Compound & Symmetry & Case & Method & Remark & Result \\
\hline
MnZnO₂ & P3m1, No. 156 & - & revPBE & not the ground state & density of states within about 0.2 eV of the Fermi level 0.103 states/eV per atom; spin polarisation near the Fermi level 78.48 %; largest spin moment on one atom 4.306 μB \\
Zr₅CN₄ & R-3m, No. 166 & under an applied pressure of 6 GPa & PW91 & - & density of states within about 0.2 eV of the Fermi level 0.321 states/eV per atom \\
WC-type NbN & P-6m2 & at 6 GPa & DFT (PBE) & - & density of states within about 0.2 eV of the Fermi level 0.114 states/eV per atom \\
HfZrVSe6 & P3m1 & - & DFT (PBEsol) & - & density of states within about 0.2 eV of the Fermi level 0.511 states/eV per atom; spin polarisation near the Fermi level 39.59 %; largest spin moment on one atom 1.766 μB \\
Ba2PbSnO6 & P4/mmm & - & optB88-vdW+U & doubtful & density of states within about 0.2 eV of the Fermi level 0.075 states/eV per atom \\
RhAl₃ & Pm-3m, No. 221 & -2% [111] uniaxial strain & rev-vdW-DF2 & - & density of states within about 0.2 eV of the Fermi level 0.315 states/eV per atom; mean Fermi velocity 6.342 10⁵ m/s; energy relative to the unstrained cell 2.706 meV/atom; uniaxial stress, positive in tension -3.233 GPa \\
Mo₂Ru₃ & P-3m1, No. 164 & - & DFT (PBE) & - & density of states within about 0.2 eV of the Fermi level 0.987 states/eV per atom \\
NbTa₃Si₄ & Pmmm, No. 47 & - & SCAN & - & density of states within about 0.2 eV of the Fermi level 0.381 states/eV per atom \\
PdPtSi₂ & Pmn2₁, No. 31 & - & PW91 & - & density of states within about 0.2 eV of the Fermi level 0.268 states/eV per atom \\
BaSrBi₆ & P4/mmm, No. 123 & - & MS2 & doubtful & density of states within about 0.2 eV of the Fermi level 0.543 states/eV per atom \\
PdNiGe₂ & Pmn2₁, No. 31 & - & DFT (PBE) & - & density of states within about 0.2 eV of the Fermi level 0.331 states/eV per atom \\
SrCuZnGe₂ & I-4m2, No. 119 & (001) in-plane biaxial strain of +1.5% & DFT (PBE) & - & density of states within about 0.2 eV of the Fermi level 0.264 states/eV per atom; energy relative to the unstrained cell 3.358 meV/atom; mean in-plane stress, positive in tension 1.662 GPa \\
BaZrTe₆ & Amm2, No. 38 & (001) in-plane biaxial strain of -3% & DFT (PBE) & - & density of states within about 0.2 eV of the Fermi level 0.330 states/eV per atom \\
TiVO4 & I-4m2 & +1% biaxial strain in the (110) plane & DFT (PBE) & - & density of states within about 0.2 eV of the Fermi level 0.510 states/eV per atom; spin polarisation near the Fermi level 96.07 %; largest spin moment on one atom 1.090 μB \\
Sb4Bi3Br3 & C2/m & on the lattice of Sb4Bi3Cl3 & DFT (PBEsol) & - & density of states within about 0.2 eV of the Fermi level 0.416 states/eV per atom \\
W₂O₃Se₃ & Cmmm, No. 65 & using the W₂O₃S₃ cell parameters & DFT (PBEsol) & - & density of states within about 0.2 eV of the Fermi level 0.295 states/eV per atom \\